DFT results

AgCdHgBSe4 (No. 82)
functional: optB88-vdW
highest Γ-point phonon frequency of the simulation cell: 530.2 cm-1

Ba2Ga2Al2Se7S (Cm)
functional: PBEsol+D3
remark: doubtful: it includes the strain energy of another functional's geometry
ΔE$_f$: -1.20 eV atom⁻¹

VPd3Cu2, (101) film, about 13 Å thick ({301} on the underlying tetragonal axes)
functional: HISS
computed electronic band gap: 0.00 eV

InSbSe$_3$, Ti-on-In substitution (TiIn) in a sheet, substituted fraction x = 1/4
functional: DFT (PBEsol)
remark: doubtful
net spin magnetic moment per cell: 0.111 μ_B
maximum atom-resolved spin moment: 0.070 μ_B

Y$_2$ScGe$_2$ (No. 127), (100) surface plane, 10.9 Å slab
functional: DFT (PBEsol)
density of states within about 0.2 eV of the Fermi energy: 0.916 states/eV per atom

LaYP2 (P4/mmm), neutral P vacancy (next to 4 La and 2 Y), 32-atom cell, from the pure elements
functional: DFT (PBEsol)
formation energy E$_f$: 2.85 eV

Sr2CaZn3Sn4 (P-4m2)
functional: hybrid DFT (HSE06)
density of states within about 0.4 eV of the Fermi energy: 0.200 states/eV per atom

ordered Ba$_{0.5}$Ca$_{0.5}$FeO$_3$ (No. 123), Sr-on-Ca substitution (SrCa), substituted fraction x = 1/4
functional: PBEsol+DMFT
maximum PM-phase persistent d-shell moment: 3.729 μ_B
largest instantaneous d-electron local moment: 3.893 μ_B

ordered CdSnSe$_{0.5}$STe$_{0.5}$ (No. 99)
functional: DFT (r2SCAN)
volume: 25.6 A^3/atom

SrPt$_2$Zn$_3$ (No. 191), La-on-Sr substitution (LaSr), substituted fraction x = 1/6
functional: TM
density of states within about 0.4 eV of the Fermi energy: 0.399 states/eV per atom

RuPS (P21/c)
functional: DFT (r2SCAN)
volume: 15.0 A^3/atom

MgCo$_4$Ge$_6$ (No. 121), (001) surface plane, 12.9 Å slab
functional: DFT (PBEsol)
surface energy γ: 1.56 J/m^2

In$_3$SeF$_7$ (No. 156)
functional: rVV10
volume: 21.1 A^3/atom

Sc$_4$As$_3$S (No. 65), vanadium-on-Sc substitution (next to 4 As and 2 S), substituted fraction x = 1/16
functional: DFT (PBEsol)
density of states within about 0.4 eV of the Fermi energy: 0.286 states/eV per atom
spin polarization near the Fermi level: 7.71 %
net spin magnetic moment per cell: 1.935 μ_B
maximum atom-resolved spin moment: 1.954 μ_B

NbMnPt$_{14}$ (No. 123), Pd-on-Pt substitution (PdPt) (site 1 of 5), substituted fraction x = 1/28
functional: PET-OMat-S (machine-learned potential)
substitution energy: -0.21 eV

Hf$_2$Ge (No. 140), Y-on-Hf substitution (YHf), substituted fraction x = 1/16
functional: DFT (r2SCAN)
substitution energy: 0.71 eV

Ca4PtAu (P4/mmm)
functional: vdW-DF-C09
remark: without LO-TO splitting
highest-frequency Γ mode without LO–TO splitting: 221 cm-1

BaAu2GaGe (P4/nmm), (100) surface, 6.9 Å film
functional: PET-OMat-S (machine-learned potential)
surface energy γ: 0.59 J/m^2

Mg$_3$Ga$_{13}$ (No. 38), Zn-on-Ga substitution (ZnGa) (site 3 of 7), substituted fraction x = 1/26
functional: DFT (r2SCAN)
cell parameter a: 8.260 Å
b: 8.240 Å
lattice constant c: 8.390 Å
doped-site bond distance d$_{avg}$, averaged over the 12 nearest neighbours: 2.906 Å
per-atom volume change ΔV/V$_0$: -0.691 %

Ta4Co7IrAl4 (Amm2), middle pair
functional: hybrid DFT (HSE06)
density of states within about 0.4 eV of the Fermi energy: 0.155 states/eV per atom
spin polarization near the Fermi level: 85.01 %
net spin magnetic moment per cell: 16 μ_B
maximum atom-resolved spin moment: 1.536 μ_B

osbornite (titanium mononitride), La-on-Ti substitution (LaTi), substituted fraction x = 1/27
functional: DFT (r2SCAN)
remark: doubtful
substitution energy: 4.60 eV

ordered Mg$_{0.2}$Cd$_{0.8}$Se (No. 8), (010) surface plane, 8.6 Å slab
functional: HSE12s
computed minimum direct energy gap: 2.538 eV

CaY$_3$, (0001) thin film, ~11 Å thick ({0001} of the parent hexagonal lattice), outermost Ca replaced by La
functional: DFT (PBEsol)
density of states within about 0.2 eV of the Fermi energy: 1.994 states/eV per atom

MgCd2SSe2 (Immm), (010) surface, 11.0 Å film
functional: BLYP
valence band maximum below the vacuum level: 4.90 eV